Calculated properties

Q: What does hybrid DFT (HSE06) give for Pt on Al's site in α-Al2O3 (R-3c) (charge +1)?
A: The platinum–oxygen distance for the 6 closest oxygen neighbors is 1.98 Å and the Pt–O bond-stretching force constant (6 nearest O neighbours) is 16.6 eV/Å².